Within r2SCAN, of the electrons alone, at long wavelengths, lead bromoiodide in P2₁/m is found to have a birefringence of 0.323 and a refractive index of 2.257. 2H-LiTaS2 in P63/mmc was studied in r2SCAN, of the electrons alone, at long wavelengths, where its birefringence equals 1.130. Tl3InCl4 in R-3m was studied in r2SCAN, of the electrons alone, at long wavelengths, where its birefringence equals 0.003 and its refractive index equals 2.340. Within HSE06+D3, of the electrons alone, at long wavelengths, WZ indium monoarsenide is found to have a birefringence of 0.049 and a refractive index of 3.275. When InAs (F-43m) is measured, the refractive index is 3.5 (at 4000 nm). Within r2SCAN, of the electrons alone, at long wavelengths, K₃Ba₃AsP₂ in Cmcm is found to have a birefringence of 0.023 and a refractive index of 2.634. Within r2SCAN, of the electrons alone, at long wavelengths, KAuTe in Pmma is found to have a birefringence of 0.928 and a refractive index of 2.339. KHgScSe₃ in Cmcm was studied in r2SCAN, of the electrons alone, at long wavelengths, where its birefringence equals 0.674 and its refractive index equals 2.574. Within r2SCAN, of the electrons alone, AgC2N3 in Cmcm is found to have a birefringence of 0.683 and a refractive index of 1.964. SbTeCl in Pnma was studied in r2SCAN, of the electrons alone, at long wavelengths, where its birefringence equals 0.799 and its refractive index equals 3.003. wurtz-stannite Ag₂CdGeS₄ was studied in r2SCAN, of the electrons alone, at long wavelengths, where its birefringence equals 0.097 and its refractive index equals 2.516. Within r2SCAN, of the electrons alone, at long wavelengths, KSbS₂ in C2/c is found to have a birefringence of 0.735. Within r2SCAN, of the electrons alone, Cs2SrCl4 in Pbam is found to have a birefringence of 0.014 and a refractive index of 1.563.